DFT results

We ran r2SCAN on monoclinic RbAuI₄O₁₂ (C2) and found that its upper limit of the energy barrier to polarisation reversal is 302 meV per atom, its intrinsic coercive field E_c (upper bound) is 127 MV/cm and its energy of the nonpolar reference structure relative to the polar phase is 302 meV per atom.
When monoclinic FeNiBaF₇ (Cc) is calculated with r2SCAN+U, the upper limit of the energy barrier to polarisation reversal is 172 meV per atom, the upper limit on the depth of the polar energy well is 132 meV per atom, the intrinsic coercive field E_c (upper bound) is 1114 MV/cm and the energy of the nonpolar reference structure relative to the polar phase is 132 meV per atom.
When orthorhombic VBiCa₂O₆ (Cmc2₁) is calculated with r2SCAN, the upper limit of the energy barrier to polarisation reversal is 151 meV per atom, the upper limit on the depth of the polar energy well is 151 meV per atom, the intrinsic coercive field E_c (upper bound) is 480 MV/cm and the energy of the nonpolar reference structure relative to the polar phase is 151 meV per atom.
We ran r2SCAN+rVV10 on qtz-C₈H₄F₆N₄Zn and found that its upper limit of the energy barrier to polarisation reversal is 149 meV per atom, its upper limit on the depth of the polar energy well is 149 meV per atom, its intrinsic coercive field E_c (upper bound) is 379 MV/cm and its energy of the nonpolar reference structure relative to the polar phase is 149 meV per atom.